Computed values

We ran ωB97M-V/SMD//B3LYP-D4 on the second TS of H3PO4-promoted hydrolytic Si–N bond scission in aqueous SiF3-NHSi(OH)3 (a molecular model of silicon nitride) (3 further explicit waters, etchant at 1 mol/L, associative path; at this point: H transfer) and found that its bond order (Wiberg) of the Si–N linkage to the departing fragment is 0.65, its intrinsic atomic orbital partial charge on the central silicon atom is 1.99 e and its q_IAO(leaving N) is -1.13 e.

We ran LAK on r2SCAN geometries on an In atom (bonded to 6 O; 3.45 Å from the defect) at interstitial H (charge -1; as H on metal; nearest metals Ga at 1.6 Å, In at 2.1 Å, In at 2.6 Å, In at 3.2 Å and In at 3.5 Å) in amorphous In-Ga-O with In:Ga = 2:1 (remark: such values missed their lab check, which had only other elements; a learned potential made the glass; usually not the lowest form at this charge) and found that its ¹¹⁵In C_Q is 197 MHz.

When an ordered monolayer of the thiol C7H8S (R-SH → RS* + H*, R = benzyl, H* on a surface anion) on clean GaN(10-10) (2.43 molecules/nm², 2 per cell) is calculated with rev-vdW-DF2 (remark: this kind of calculation missed its lab check; such changes were mostly too negative), the ΔWF upon coating (vacuum-level offset, band bending not included) is -0.36 eV.

When AlGaS2Se in a single α-In2Se3-type layer with bottom-up stacking S, Al, Se, Ga, S (reversed form (fourfold metal above) on the polar form's lattice, polar form being the one with its fourfold metal below) is calculated with r2SCAN+rVV10 (remark: not checked against measurements), the total energy minus that of the polar structure is -344.10 meV per 5-atom cell and the electrostatic potential jump across the slab, top minus bottom vacuum is 1.828 V.

We ran PBEsol on r2SCAN geometries on gallium impurity atoms dissolved in ZrN (zirconium nitride) [Fm-3m] (chemical potentials bounded by the elemental phases or spontaneous vacancy formation, competing compounds not considered) (remark: the same calculation in r2SCAN missed its lab check) and found that its Q (V_N mechanism, equilibrium, Zr-rich, from the most stable site) is 3.03 eV and its equilibrium activation energy for diffusion by the N vacancy mechanism, relative to its most stable site (N-rich limit) is 11.03 eV.

When rock salt Al0.75Sc0.25N with As on 8.33% of the anion sites (stress-free, one quasi-random Al36Sc12N44As4 cell) is calculated with LDA (remark: the same calculation in r2SCAN+rVV10 missed its lab check), the ΔE relative to wurtzite is 210.9 meV per formula unit.

When a single Y adatom on Mo(110) is calculated with PBEsol (remark: the same calculation in r2SCAN+rVV10 missed its lab check on metal adatoms), the adatom binding energy relative to the free atom (negative = bound) is -5.400 eV.

When a Ga atom (bonded to 4 O at 1.81 to 1.89 Å) (the lower in coupling of 2 such) in amorphous In-Ga-O with In:Ga = 1:5 (quenched sample no. 4, free of defects) is calculated with r2SCAN (remark: such values missed their lab check; a learned potential made the glass), the NQCC C_Q for Ga-71 is 17.7 MHz and the η_Q is 0.52.

We ran DD-RSH-CAM on the Li interstitial (Li_i) in B4C (boron carbide) [Cm] and found that its nearest-neighbour distance d_NN of Li (neighbour: C), charge +1 is 1.96 Å.

We ran r2SCAN+rVV10 on a Ta atom (bonded to 5 N) of intact adsorbed Ta(NMe2)5 on clean (0001)-oriented α-Al2O3 surface (at a coverage of 0.73/nm²) (remark: partly dissociated, with a bond stretched by over 18%; at best metastable, as a reacted form is lower) and found that its minimum bond distance r_min(Ta–N) is 1.95 Å, its maximum bond distance r_max(Ta–N) is 2.44 Å and its height relative to the topmost heavy atom of the surface before adsorption is 3.3 Å.

We ran harmonic transition-state theory on RPBE//rev-vdW-DF2 on hydrogen loss from adsorbed SiH2I2 (SiH2I2* → SiHI2* + H*) on the Si-terminated C54-TiSi2(111) slab carrying 3.7 preadsorbed N(CH3)2/nm² (slab cell with a surface area of 1.36 nm²) (remark: it may split as it lands; the reactant is unbound in this method, so this means little) and found that its log10 of the forward rate coefficient in s⁻¹ at 200 °C is -0.7, its log10 of the forward rate coefficient in s⁻¹ at 300 °C is 1.8 and its log10 of the forward rate coefficient in s⁻¹ at 400 °C is 3.5.

We ran r2SCAN on r2SCAN+rVV10 geometries on a free-standing (010) film of 6 cation layers cut from polar orthorhombic (Pca21) Hf0.5Zr0.5O2 (polar axis c, Hf and Zr in alternate planes, 2×1 cell, bare, doped with 1 La for Hf and 1 interstitial H per 53 Å² cell, dopants in the second cation layer) (remark: the same calculation in r2SCAN+rVV10 missed its lab check; the doped film is only metastable with the dopants in the middle; includes a lasting rearrangement of the host with the dopants in the middle) and found that its segregation energy relative to the film center (negative if favorable) is -0.501 eV per La.